Simulation summary

| Compound | Case | Functional | Bader charge on the reacting Co atom in the transition state [e] | Bader charge on the reacting Hf atom in the transition state [e] | Bader charge on the reacting Cl atom in the transition state [e] |
|---|---|---|---|---|---|
| bare Co(0001) surface | reaction HfCl4 → HfCl3* + Cl*, surface cell area 0.84 nm² | r2SCAN+rVV10 | 0.03 | 2.07 | -0.63 |